DFT results

SevenNet-l3i5 (machine-learned potential) gives Ge_B in NaBC (space group P6̄m2) (1-in-12 replacement) a substitution energy of 2.3 eV.
HSE06 hybrid DFT gives Pt substituting for Nb in rock-salt NbC (space group Fm-3m) (1 in 27) (remark: doubtful) a substitution energy of 5.2 eV.
HSE06 hybrid DFT gives Pb_Tl (site 1 of 2) in ordered Cs₀.₅Rb₀.₅TlI₂ (space group P2/m) (1-in-8 replacement) a substitution energy of 1.6 eV.
HSE06 hybrid DFT predicts that Te substituting for Se (next to 3 Ba and 3 La) in BaLa2Se3 (space group P-3m1) (1 in 12) has a substitution energy of 0.8 eV.
DFT (PBEsol) gives Cl substituting for Se in NaSe (space group P63/mmc) (1 in 16) (remark: doubtful) a substitution energy of -1.0 eV.
HSE06 hybrid DFT gives Sc_Ti in TiRuPtAl (space group P4mm) (1-in-8 replacement) (remark: doubtful: it includes the strain energy of another functional's geometry) a substitution energy of -0.4 eV.
r2SCAN+rVV10 gives Zn substituting for Pb in α-PbO2 (space group Pbcn) (1 in 8) a substitution energy of 2.7 eV.
SevenNet-l3i5 (machine-learned potential) gives Ba_Ca in SrCaInN (space group Cmcm) (1-in-8 replacement) a substitution energy of 1.1 eV.
PET-MAD-S 1.6 (machine-learned potential) gives Ta_Sc in Sc₄C₃ (space group I4̄3d) (1-in-16 replacement) a substitution energy of 0.0 eV.
PET-OMat-S (machine-learned potential) gives Cd_Zn (site 2 of 3) in Ca₂Pt₃PdZn₄ (space group P4̄m2) (1-in-16 replacement) a substitution energy of 0.5 eV.
HSE06 hybrid DFT predicts that Pb substituting for Zr in Y3Zr3TaN8 (space group R-3m) (1 in 12) has a substitution energy of 7.1 eV.
r2SCAN+rVV10 gives a substitutional vanadium impurity at the Si site in cubic calcium metasilicate perovskite (1-in-8 replacement) (remark: doubtful: it includes the strain energy of another functional's geometry) a substitution energy of 1.0 eV.
HSE06 hybrid DFT gives Li_Ag in BaSr₂Ag₆ (space group P6/mmm) (1-in-18 replacement) (remark: doubtful: it includes the strain energy of another functional's geometry) a substitution energy of 0.2 eV.
r2SCAN meta-GGA gives In_Si in SrNiSi₂ (space group R3̄m) (1-in-16 replacement) a substitution energy of 1.0 eV.
DFT (PBEsol) gives a substitutional vanadium impurity at the Ti site (site 2 of 3) in Ti₄Mo₃Al₉ (space group P4/mmm) (1-in-8 replacement) a substitution energy of 0.4 eV.
DFT (PBEsol) predicts that Ti_Pt (site 2 of 2) in FePt₃ (space group P4/mmm) (1-in-24 replacement) has a substitution energy of -2.1 eV.
OFR2 gives Bi_Sb in ordered LaAs₀.₅Sb₀.₅ (space group R3̄m) (1-in-7 replacement) (remark: doubtful: it includes the strain energy of another functional's geometry) a substitution energy of 0.4 eV.
MACE-MPA-0 (machine-learned potential) gives S substituting for O in BiGaO3 (space group R-3) (1 in 24) a substitution energy of 2.3 eV.
PET-MAD-S 1.6 (machine-learned potential) predicts that a substitutional vanadium impurity at the Te site in PbGeTeO₆ (space group P312) (1-in-6 replacement) has a substitution energy of -3.8 eV.
r2SCAN meta-GGA gives Bi substituting for Cu in stannite Cu2CdSnS4 (space group I-42m) (1 in 8) a substitution energy of 2.4 eV.
DFT (PBEsol) predicts that La_Ba in BaMgTe₂O₇ (space group Ama2) (1-in-4 replacement) has a substitution energy of -0.7 eV.
DFT (PBEsol) predicts that Mg_Ag in HfPd₆Ag (space group P4/mmm) (1-in-4 replacement) has a substitution energy of -1.7 eV.
DFT (PBEsol) predicts that I_Se (site 1 of 3) in Be₂Zn₅S₄Se₃ (space group R3m) (1-in-9 replacement) has a substitution energy of 2.4 eV.
HSE06 hybrid DFT gives Si substituting for Ge (9-fold site) in Sc3Ni4Ge4 (space group Immm) (1 in 12) a substitution energy of -0.1 eV.
DFT (PBEsol) predicts that In_Zn in Zr₂CoZn (space group P4/mmm) (1-in-8 replacement) has a substitution energy of 0.2 eV.
r2SCAN+SOC predicts that Nb_Ti in Ti₂AlN (space group P6₃/mmc) (1-in-16 replacement) (remark: doubtful: it includes the strain energy of another functional's geometry) has a substitution energy of 0.9 eV.
r2SCAN+SOC predicts that Zr_Ti in WTiC₂ (space group Pmm2) (1-in-8 replacement) has a substitution energy of 0.3 eV.
TM predicts that Te_S (site 5 of 5) in Mg₂Pb₅S₅Se₂ (space group Cm) (1-in-15 replacement) (remark: doubtful: it includes the strain energy of another functional's geometry) has a substitution energy of 0.9 eV.
HSE06 hybrid DFT gives Si substituting for Al in Zr2V3Al (space group R-3m) (1 in 4) a substitution energy of -1.3 eV.
PET-OMat-S+D3(BJ) (machine-learned potential) gives a substitutional vanadium impurity at the Ti site (site 2 of 2) in TiSiC₂ (space group R3m) (1-in-8 replacement) a substitution energy of 0.3 eV.
HSE06 hybrid DFT gives Cu substituting for Co in TaCoAl5 (space group P4/mmm) (1 in 4) a substitution energy of 1.1 eV.
r2SCAN+rVV10 gives Mn_Mg in MgZr₆Al (space group P4/mmm) (1-in-4 replacement) a substitution energy of 0.0 eV.